Simulation summary

crystal; case; method; remark; result
bare W(110); "reaction Hf(NMe2)4 → C8H23HfN4* + H* (by C-H scission; Hf(NMe2)4 = tetrakis(dimethylamido)hafnium) at a full inhibitor layer of octylphosphonic acid (bound by OctPO3H2 → PC8H18O3* + ½ H2; 5.4 per nm²), less one molecule per cell,, 1.48 nm² cell"; optB88-vdW//r2SCAN+rVV10; "not checked against measurements; from a constrained structure, not a true saddle; the inhibitors move aside, over an unknown barrier; the reference layer relaxed to a lower form"; "saddle-point energy relative to the isolated reactants 6.08 eV; reaction barrier from the adsorbed state 6.82 eV; inhibitor-induced shift in transition-state energy (inhibited minus uninhibited surface, each at its best site) 9.00 eV"
bare Cu(111); "reaction [C2F3O2]* + Ru(tmm)(CO)3 → [C2F3O2]Ru(tmm)(CO)2* + CO (Ru(tmm)(CO)3 = tricarbonyl(trimethylenemethane)ruthenium) at a full inhibitor layer of CF3COOH (bound by CF3COOH → C2O2F3* + ½ H2; 6.1 per nm²), 1.48 nm² cell, gas at 10 Pa"; transition-state theory on optB88-vdW//r2SCAN+rVV10; "not checked against measurements; with estimated vibrations"; decadic logarithm of the rate constant for release of the gaseous product from the surface in s⁻¹ at 250 °C 12.6
bare Ru(0001); "reaction C6H18NSi2* + H2 → SiMe3(NHSiMe3) + H* at a full inhibitor layer of hexamethyldisilazane (bound by SiMe3(NHSiMe3) → Si2C6H18N* + ½ H2; 1.9 per nm²), 1.57 nm² cell, gas at 10 Pa"; transition-state theory on optB88-vdW//r2SCAN+rVV10; r2SCAN+rVV10 missed its lab check on layers' densities and losses; "Arrhenius activation energy for desorption of the gaseous product at 250 °C 1.20 eV; decadic logarithm of the rate constant for release of the gaseous product from the surface in s⁻¹ at 250 °C 6.0"
clean TiN(100) surface; "reaction Ru(tmm)(CO)3 → Ru(tmm)(CO)2* + CO* (Ru(tmm)(CO)3 = tricarbonyl(trimethylenemethane)ruthenium) at a full inhibitor layer of iodoethane (bound by EtI → C2H5* + I*; 1.7 per nm²), 1.78 nm² cell, gas at 10 Pa"; transition-state theory on rev-vdW-DF2//r2SCAN+rVV10; "not checked against measurements; an unconfirmed saddle; with estimated vibrations"; log10(k_rev/s⁻¹) at 250 °C 0.1
Mo(110), with half a layer of O in threefold hollows (2×1); "reaction [C4H9S]* + MoO2Cl2 → Cl* + [C4H9S]MoO2Cl at a full inhibitor layer of butanethiol (bound by BuSH → C4H9S* + ½ H2; 5.0 per nm²), less one molecule per cell,, 1.82 nm² cell, gas at 10 Pa"; transition-state theory on r2SCAN+rVV10; "not checked against measurements; from a constrained structure, not a true saddle; the products lie above the transition state; the reference layer relaxed to a lower form; the top may be a constrained point on the way into the layer; with estimated vibrations"; "Arrhenius activation energy referenced to the adsorbed state at 400 °C 0.26 eV; log10 of the pre-exponential factor for the reaction from the adsorbed state in s⁻¹ at 400 °C 11.8; log10 of the rate constant from the adsorbed state in s⁻¹ at 400 °C 9.8; log10(k_rev/s⁻¹) at 400 °C 9.5; log10 of the reaction probability per impingement at T = 400 °C -5.1"
amorphous HfO2 with 6.7×10¹⁴ OH/cm²; "reaction O-H* + Hf(MeCp)2Me(OMe) → O-Hf(MeCp)2Me* + MeOH (Hf(MeCp)2Me(OMe) = methoxo(methyl)bis(methylcyclopentadienyl)hafnium) at a full inhibitor layer of ethanol (bound by EtOH + OH* → C2H5O* + H2O; 5.9 per nm²), less one molecule per cell,, 1.19 nm² cell"; ωB97M-V//r2SCAN+rVV10; "not checked against measurements; a spectator ligand has slipped on or left its metal; one patch of a glass that a learned potential made"; "saddle-point energy relative to the isolated reactants 1.81 eV; reaction barrier from the adsorbed state 2.92 eV; inhibitor-induced shift in transition-state energy (inhibited minus uninhibited surface, each at its best site) 2.56 eV; ΔE_r for forming the adsorbed products from the non-interacting reactants 1.74 eV; E(separated products) − E(separated reactants) 2.00 eV"
pristine Rh(111); reaction MoOCl4 → MoOCl3* + Cl*, 0.99 nm² cell, gas at 10 Pa; transition-state theory on optB88-vdW//r2SCAN+rVV10; "r2SCAN+rVV10 missed its lab check on sticking probabilities; a lower, reacted state exists; an upper limit; its electronic state is in doubt; no saddle was found; r2SCAN+rVV10's magnetism here may be an artefact"; log10 of the reaction probability per impingement at T = 250 °C 0.0
wurtzite CoO(0001) with 5.7 bridging OH per nm² (a model of cobalt's native oxide); "MoCl5 adsorbed on a full inhibitor layer of 3-hexyne (bound by hexyne + H* → C6H11*; 2.8 per nm²), less one molecule per cell,, 1.40 nm² cell"; r2SCAN+rVV10; -; "nearest-neighbour distance from the molecule's Cl to surface Co 2.46 Å; nearest-neighbour distance from the molecule's Mo to surface O 2.08 Å; z(Mo, precursor) − z(top heavy atom, undisturbed layer) -2.0 Å; net Bader charge on the adsorbed molecule -1.00 e"
bare WC(0001) with W termination; tricarbonyl(trimethylenemethane)ruthenium adsorbed, 0.88 nm² cell; rev-vdW-DF2//r2SCAN+rVV10; "not checked against measurements; the adsorbed molecule has a nearly broken bond"; E_ads of the molecule (negative = bound) -5.86 eV
amorphous MoO3 surface bearing 4.1 OH groups per square nanometer, a model of the native oxide on Mo metal; "HfCl4 adsorbed on a full inhibitor layer of pyridine (bound by pyridine → C5H4N* + H*; 2.0 per nm²), 1.46 nm² cell"; transition-state theory on rev-vdW-DF2//r2SCAN+rVV10; "not checked against measurements; its electronic state is in doubt; one patch of a glass that a learned potential made; with estimated vibrations"; "molecular desorption activation energy from the local Arrhenius slope at 250 °C 1.82 eV; base-10 logarithm of the rate constant for desorption of the intact molecule in s⁻¹ at 150 °C -3.9; base-10 logarithm of the rate constant for desorption of the intact molecule in s⁻¹ at 250 °C 0.2; base-10 logarithm of the rate constant for desorption of the intact molecule in s⁻¹ at 350 °C 3.0"
amorphous SiO2 with 4.1 OH per nm²; "trimethylgallium adsorbed on a full inhibitor layer of (dimethylamino)trimethylsilane (bound by SiMe3(NMe2) + H* → SiC3H9* + C2H7N; 2.8 per nm²), 1.45 nm² cell"; optB88-vdW//r2SCAN+rVV10; "not checked against measurements; one patch of a glass that a learned potential made; the slab has a lower form"; E_ads of the molecule (negative = bound) -0.69 eV
amorphous Si3N4 with 4.3 NH2 and 4.3 NH per nm², carrying the product of N-H* + MoO2(acac)2 → N-MoO2(acac)* + Hacac; H2 adsorbed, 2.33 nm² cell, gas at 10 Pa; transition-state theory on ωB97M-V//r2SCAN+rVV10; "not checked against measurements; one patch of a glass that a learned potential made; the precursor's own reaction is doubtful; the reference surface relaxed to a lower form; the slab has a lower form"; log10 θ_eq of the intact molecule at 250 °C, neglecting reactions -7.3
Si(100)-(2×1):Cl with one Cl per dimer atom; reaction SnCl4 → SnCl3* + Cl* (opening one of the surface's Si-Si bonds), 1.18 nm² cell; optB88-vdW//r2SCAN+rVV10; not checked against measurements; ΔE_r for forming the adsorbed products from the non-interacting reactants 0.89 eV
amorphous Al2O3 with 7.2 OH per nm²; reaction O-H* + SiCl4 → O-SiCl3* + HCl, 1.11 nm² cell; r2SCAN+rVV10; "one patch of a glass that a learned potential made; other bonds change too; the slab has a lower form"; lower bound on the imaginary frequency of the transition state 143 cm⁻¹
bare TiN(100) surface versus an amorphous SiO2 surface with 4.1 OH per nm²; initial uptake of bis(acetylacetonato)dicarbonylruthenium with no inhibitor, precursor at 10 Pa; transition-state theory on optB88-vdW//r2SCAN+rVV10 (no better than guessing on published processes); "r2SCAN+rVV10 missed its lab check on sticking probabilities; first steps on ideal surfaces, not a film's selectivity; one patch of a glass that a learned potential made; the limits are for a further step that takes 1 s or no time; the slab has a lower form; this approach missed its lab check on selectivity; uptake on SiO2 is rough; uptake on TiN(100) may be too high"; "lower bound of log10 of the TiN(100)-to-SiO2 uptake-rate ratio at 150 °C 0.0; upper estimate of the log10 relative uptake rate, TiN (100) versus SiO2, at 150 °C 7.6"
bare Ir(111); reaction Ru(EtCp)2 → Ru(EtCp)* + EtCp* (Ru(EtCp)2 = bis(ethylcyclopentadienyl)ruthenium), 1.02 nm² cell; r2SCAN+rVV10; crowded by its periodic images; Bader net atomic charge of the reacting Ru at the saddle point 0.58 e